Task: estimate the PBE+D3(BJ) result for a nanosheet of ordered PtSe0.25S1.75 in #156 (3-layer stack).
Answer: calculated band gap 0.49 eV

Q: What does r²SCAN give for a (110)-oriented surface of B1 lithium chloride (film thickness 3.6 Å)?
A: The conduction band minimum below the vacuum level is 1.32 eV.

Q: What does GGA-PBEsol give for the (11-20) surface of Na2Li2TeSe in R3m (7.1 Å film)?
A: The valence band maximum below the vacuum level is 4.63 eV.

Task: estimate the LAK result for ZrTiCo2Sb2 in #115 (remark: doubtful: it includes the strain energy of another functional's geometry).
Answer: energy relative to the composition-weighted average of TiCoSb and ZrCoSb in their F-43m forms 19.72 meV atom⁻¹

Task: estimate the r²SCAN result for rhombohedral boron carbide.
Answer: lattice parameter a 5.634 angstrom and lattice parameter c 12.08 angstrom
When it is measured, a = 5.6, c = 12.07 Å.

Task: estimate the LDA result for a (110)-oriented surface of cubic potassium borohydride in #216 (film thickness 11.9 Å).
Answer: conduction band minimum below the vacuum level 1.26 eV

Q: What does GGA-PBEsol give for a (110)-oriented surface of D03 Fe3Ga in #225 (film thickness 6.0 Å)?
A: The surface energy σ is 2.25 J/m².

Task: estimate the HSE06@PBE result for a (11-20)-oriented surface of MgPbSeTe in #160 (film thickness 8.5 Å).
Answer: calculated smallest valence-to-conduction band gap at the same k-point 2.305 eV

Task: estimate the HSE result for a nanosheet of Bi2InSbTe6 in #6 (2-layer stack).
Answer: calculated band gap 0.52 eV

Task: estimate the GGA-PBEsol result for a nanosheet of HfVS4 in #10 (1-layer).
Answer: net magnetic moment μ 0.17 μB/atom

Q: What does GGA-PBE give for Co2SbAsS2 in #4?
A: The lattice parameter a is 5.724 angstrom, the b is 5.728 angstrom, the lattice parameter c is 5.735 angstrom, the calculated density is 6.689 g/cm^3, the average nearest-neighbor distance ⟨d_NN⟩ is 2.338 angstrom and the β angle of the conventional unit cell is 90.85 deg.

Task: estimate the LDA result for Se substituting for As (site 6 of 7) in In4Al4As7Sb in Pm (1 in 14) (remark: doubtful: it includes the strain energy of another functional's geometry).
Answer: ΔE_sub 0.20 eV

Task: estimate the PBE+D3(BJ) result for CaBe2Ge2 in #67.
Answer: density of states N(E) averaged over approximately E_F ± 0.4 eV 0.148 states/eV per atom

Task: estimate the PBE0 result for In3AlSb2As2 in #25 (remark: doubtful: it includes the strain energy of another functional's geometry).
Answer: energy relative to the composition-weighted average of In3AlSb4 and In3AlAs4 in their Pmm2 forms 34.02 meV atom⁻¹

Q: What does r²SCAN give for HfZr2N3 in #139 (remark: doubtful: it includes the strain energy of another functional's geometry)?
A: The ΔH_f is -1.99 eV atom⁻¹.

Q: What does LDA give for neutral H in an interstitial position in rutile tin dioxide (24-atom supercell, Sn-rich conditions) (remark: doubtful: it includes the strain energy of another functional's geometry)?
A: The defect formation enthalpy ΔH_f is 0.22 eV.